First-principles data

amorphous LaAlO3, reaction La-O + CH3OH → La-OCH3 + H-O of one molecule with one La-O bond, at one 2.68 Å bond picked as typical, with the attacked La bonded to 6 O, and the leaving O to 1 Al and 3 La at angles of 92°, 100° and 141° to the bond, before the molecule comes
functional: r2SCAN+rVV10
remark: a learned potential made the glass
net atomic charge on the attacked La (Bader): 2.19 e
Bader charge on the leaving O atom: -1.51 e